Computed values

| Compound | Space group | System | Theory | Remark | Result |
|---|---|---|---|---|---|
| orthorhombic Pt₂Ru₅ (010) | No. 71 | 9.5 Å film | vdW-DF3-opt2 | - | near-Fermi-level density of states (DOS, window half-width ≈ 0.2 eV) 1.298 states/eV per atom |
| InGa2PAs2 | P3m1 | neutral Ga interstitial, 36-atom cell | HSE06 | - | computed largest eigenvalue gap in the neighborhood of the Fermi level 0.685 eV; computed energy gap between occupied and unoccupied states 0.000 eV |
| tetragonal Au₂YbSi₂ (100) | No. 139 | 8.5 Å film | HSE06 | doubtful: it includes the strain energy of another functional's geometry | γ_surf 1.03 J m-2 |
| tetragonal Ni₃Co₃IrMo | No. 115 | neutral Ir-on-Ni antisite defect (next to 4 Co, 4 Ir and 4 Ni), 32-atom cell, from the pure elements | r2SCAN+rVV10 | - | defect formation enthalpy ΔH_f -0.07 eV |
| Hf3Fe2In | P4/mmm | - | PBEsol | - | C33 210.2 GPa; C44 59.84 GPa; Poisson's ratio ν_H in the Hill approximation 0.290; aggregate compressional wave velocity V_P 4.292 km/s; transverse sound velocity v_t of the polycrystalline aggregate 2.335 km/s; elastic-constant Debye temperature T_D 301.3 K |
| Hf2Pd3Ag | P4mm | (110) surface, 4.8 Å film | r2SCAN | - | near-Fermi-level density of states (DOS, window half-width ≈ 0.2 eV) 0.603 states/eV per atom |
| tetragonal CuPt₇Ca₂P₃ | No. 119 | neutral missing Ca atom, 26-atom cell, from the pure elements | LDA | doubtful: it includes the strain energy of another functional's geometry | defect formation enthalpy ΔH_f 4.87 eV |
| monoclinic SnVS₄ | No. 13 | neutral S-on-Sn antisite defect, 24-atom cell, from the pure elements | r2SCAN+D3(BJ) | - | defect formation enthalpy ΔH_f 2.47 eV |
| Ir₂SrSi₂ | - | thin (100)-oriented layer, about 8 Å thick (on the ordered crystal's own axes), with Ru for the outermost Ir | PBEsol | - | ⟨d_NN⟩ 2.527 angstrom; thickness between the outermost atoms 6.547 angstrom; first-neighbor distance from a substitutional site to the film's host atoms 2.372 angstrom |
| YSc2ZrSb2 | I4mm | neutral Sb vacancy (next to 4 Sc, 4 Y and 1 Zr), 30-atom cell, from the pure elements | PET-OMat-S (machine-learned potential) | - | defect formation enthalpy ΔH_f 3.78 eV |
| ZnGeO₃ ilmenite (101̄1) | - | 16.5 Å film | HSE06 | - | ⟨d_NN⟩ 1.853 angstrom; height difference between the highest and lowest nuclei in the film 16.21 angstrom; shortest interatomic distance 1.710 angstrom |
| monoclinic Pd₅Pt₂Fe₂ | No. 12 | - | HISS | - | near-Fermi-level density of states (DOS, window half-width ≈ 0.2 eV) 0.368 states/eV per atom; electron spin polarization in an energy window around E_F -45.75 %; largest local spin magnetic moment μ_spin 3.772 μB |
| trigonal Ga₄Zn₇Ag | No. 164 | neutral missing Ag atom, 48-atom cell, from the pure elements | PET-OMat-S (machine-learned potential) | doubtful: it relaxed to a cell whose proportions differ from the given one's by over 8% | defect formation enthalpy ΔH_f 0.77 eV |
| Ir3Cu2 | R-3m | Fe substituting for Ir (next to 6 Cu and 6 Ir), 1 in 21 | r2SCAN | - | near-Fermi-level density of states (DOS, window half-width ≈ 0.4 eV) 0.805 states/eV per atom; electron spin polarization in an energy window around E_F -5.47 %; total spin magnetic moment of the cell 4.928 μB; largest local spin magnetic moment μ_spin 3.182 μB |
| tetragonal ScSrP (100) | No. 129 | 4.2 Å film | r2SCAN+SOC | - | vacuum work function 3.14 eV |
| Sn3S4Se2 | R3 | sheet, 1 layer | G0W0+BSE | - | ground-state direct-exciton binding energy 0.790 eV; lowest bright exciton energy 2.699 eV |